First-principles data

Compound, Space group, System, Method, Remark, Result, measured
FrAsSe3, "P21, No. 4", -, rMS-RPBEl, -, hole effective mass m_h* harmonically averaged over directions 2.095 m_e, -
ZnSiP2 (zinc silicon phosphide), "C2, No. 5", -, PBEsol, -, hole effective mass m_h* harmonically averaged over directions 0.267 m_e; VRH shear modulus G 53.68 GPa; Hill-averaged Young's modulus 135.2 GPa; polycrystalline Poisson's ratio ν (Hill average) 0.259; longitudinal wave speed c_L in a polycrystal 6.910 km/s; transverse wave speed c_T in a polycrystalline solid 3.941 km/s, ZnSiP2 (I-42d): hole mass 0.4 m_e
ordered PbSnSe0.5Te1.5, "R-3m, No. 166", -, r2SCAN, doubtful, hole effective mass m_h* harmonically averaged over directions 0.076 m_e, -
Be6SeS5, "P31m, No. 157", -, LDA, -, "hole effective mass m_h* harmonically averaged over directions 0.732 m_e; energy of mixing ΔE_mix (reference states: BeSe and BeS, both in space group P-3m1) 2.603 meV/atom", -
Ba3NF3, "P21/m, No. 11", -, r2SCAN, -, hole effective mass m_h* harmonically averaged over directions 3.060 m_e, -
Mg2ZnCdTeSe3, Cm, -, r2SCAN, -, hole effective mass m_h* harmonically averaged over directions 0.496 m_e, -
AsSeCl, "P3m1, No. 156", "two-dimensional structure, 2-layer slab", r2SCAN+D3(BJ), -, hole effective mass m_h* harmonically averaged over directions 0.794 m_e, -
CuAl2AsSe2, "F222, No. 22", -, HSE06, -, hole effective mass m_h* harmonically averaged over directions 0.390 m_e, -
ordered Sn0.4Ge0.6Se0.2Te0.8, "R3m, No. 160", -, PBEsol, doubtful: the gap is so narrow that the bands may be inverted, hole effective mass m_h* harmonically averaged over directions 0.226 m_e, -
ordered Cd0.6Hg0.4Se0.6S0.4, "Cm, No. 8", -, r2SCAN, -, "hole effective mass m_h* harmonically averaged over directions 0.141 m_e; energy of mixing ΔE_mix (reference states: Cd3Hg2Se5 and Cd3Hg2S5, both in space group Imm2) 6.588 meV/atom", -
HfS3 (hafnium trisulfide), "P21/m, No. 11", -, LDA, -, hole effective mass m_h* harmonically averaged over directions 0.636 m_e, -
Au2SeCl2, P-1, -, r2SCAN, doubtful: the gap is so narrow that the bands may be inverted, hole effective mass m_h* harmonically averaged over directions 0.596 m_e, -
Tl4InI5, "Immm, No. 71", -, r2SCAN+rVV10, doubtful, hole effective mass m_h* harmonically averaged over directions 0.468 m_e, -
AuAsO4, "I-4, No. 82", -, HSEsol+SOC, doubtful, hole effective mass m_h* harmonically averaged over directions 5.995 m_e, -
Y2Sc4Al3InN10, C2/m, -, r2SCAN, -, "hole effective mass m_h* harmonically averaged over directions 0.565 m_e; energy of mixing ΔE_mix (reference states: YSc2In2N5 and YSc2Al2N5, both in space group C2/m) 9.245 meV/atom", -
Li2BaSiSTe3, "Cm, No. 8", -, PBEsol, -, hole effective mass m_h* harmonically averaged over directions 0.561 m_e; VRH shear modulus G 13.66 GPa; Hill-averaged Young's modulus 35.45 GPa; highest zone-center phonon frequency of the computed cell 486.1 cm^-1; polycrystalline Poisson's ratio ν (Hill average) 0.298; longitudinal wave speed c_L in a polycrystal 3.294 km/s, -